interstitial fluorine in amorphous indium gallium zinc oxide (In:Ga:Zn = 5:1:6) (at a site where it rests at charge -1 as a fluoride ion, with F bonded to Zn at 2.20 Å, In at 2.21 Å, In at 2.26 Å, Fermi level at the conduction band minimum, against ½F2) was studied in HISS (remark: a learned potential made the glass; not checked against measurements; one site in one model; includes a lasting rearrangement of the glass), where its energy required to form the defect in charge state -1 equals -3.61 eV.
Within DD-PBE0, self-localized holes in the peroxide configuration (q = +2) in an amorphous In-Ga-O network with 2 In to every 1 Ga (mean over sites at the top of the valence band, Fermi level at the conduction band minimum, against the perfect film) (remark: a learned potential made the glass; not checked against measurements, and a related check on crystals missed) is found to have an energy required to form the defect in charge state +2 of 3.25 eV.
TiF2 adsorbed on an aluminum-terminated γ-TiAl(110) slab was studied in optB88-vdW//rev-vdW-DF2 (remark: the same calculation in rev-vdW-DF2 missed its lab check), where its E_form (ref. Ti(s), HF(g), H2(g)) equals -4.16 eV.
Within rev-vdW-DF2, CNCO adsorbed on the Co(0001) surface (remark: this method missed its lab check) is found to have a formation energy with CH4(g), NH3(g), H2O(g) and H2(g) as reference species of 3.94 eV.
MoCl adsorbed on Mo(110) precovered with 10.7 O per nm² (1.12 nm² cell) was studied in r²SCAN+rVV10//rev-vdW-DF2 (remark: the same calculation in rev-vdW-DF2 missed its lab check on clean surfaces; the layer rearranges into a higher form than its reference, and a lower one may exist; the layer has a lower arrangement that the search missed), where its E_form (ref. Mo(s), HCl(g), H2(g)) equals -0.13 eV and its change in E_ads with respect to the pristine surface (positive = less strongly bound) equals 0.68 eV.
atomic H adsorbed on Si-terminated C54-TiSi2(111) was studied in optB88-vdW//rev-vdW-DF2 (remark: the same calculation in rev-vdW-DF2 missed its lab check), where its E_f [reference species: H2(g)] equals -0.25 eV.
Zr(CH3NCH2)(N(CH3)2)3 adsorbed on Si-terminated ZrSi2(021) (axes c < a < b) was studied in optB88-vdW//rev-vdW-DF2 (remark: the same calculation in rev-vdW-DF2 missed its lab check), where its formation energy referenced to solid Zr and gas-phase CH4, NH3 and H2 equals 2.99 eV.
Within RPBE//rev-vdW-DF2, MeCp adsorbed on Al/Sc-terminated Al3Sc(111) (remark: the same calculation in rev-vdW-DF2 missed its lab check) is found to have a formation energy relative to CH4(g) and H2(g) of 6.64 eV.